DFT results

GaAl$_3$P$_2$As$_2$ (Pmm2), under an applied pressure of 1.5 GPa by DFT-PBEsol (remark: without LO-TO splitting) => highest Γ-point phonon frequency 445 cm⁻¹
Al$_4$NSb$_3$ (I$\bar{4}$2m), uniaxial [110] strain of +4.5% by DFT-r2SCAN => average lateral strain -1.270 %
MgCd$_3$ (Pm$\bar{3}$m), in the unit cell of MgIn$_3$ by DFT-r2SCAN => average nearest-neighbor distance 3.248 angstrom, average of the 12 shortest interatomic distances from the Cd site 3.248 angstrom
Ti3V (Cmcm) by DFT-PBEsol (remark: doubtful) => λ$_{ep}$ 0.971, electron mean free path at 300 K 1.135 nm
CsGeSeS$_2$ (P1) by r2SCAN+D3(BJ)-ATM => orientationally averaged electronic relative permittivity ε$_r$,∞ 4.054, static refractive index n(0) averaged over directions 2.014
BaMgBiH (P3m1) by DFT-HSE06 => computed E$_g$ 2.02 eV
PtNi$_3$O$_6$ (R3) by DFT-r2SCAN => a-axis lattice constant 4.992 angstrom, unit-cell edge length c 13.49 angstrom, volumetric mass density 7.997 g/cc, average nearest-neighbor distance 1.929 angstrom
ScGeO (P4/nmm) by r2SCAN+rVV10 => cell volume per atom 14.1 Å^3/atom
perovskite lanthanum scandium oxide, uniaxial [010] strain of -1.2% by r2SCAN+D3(BJ)-ATM => elastic strain energy 1.307 meV atom⁻¹, uniaxial normal stress (compression negative) -2.671 GPa
Pb$_3$SnSe$_3$S (Cm) by DFT-r2SCAN => highest Gamma-point phonon wavenumber of the calculated cell 177.5 cm⁻¹, ΔH$_{mix}$ relative to Pb$_3$SnS$_4$ (C2/m) and Pb$_3$SnSe$_4$ (C2/m) 3.551 meV atom⁻¹
CuAuAg4 (C2/m) by MS-B86bl (remark: doubtful: it includes the strain energy of another functional's geometry) => E$_f$ 0.02 eV per atom
Ni$_2$Ga$_2$Sn (P$\bar{3}$m1), biaxially strained by -1.5% in the (0001) plane by DFT (LDA) => density of electronic states g(E) within roughly 0.2 eV on either side of the Fermi level 0.242 states/eV per atom, mean in-plane normal stress in the tension-positive convention -3.517 GPa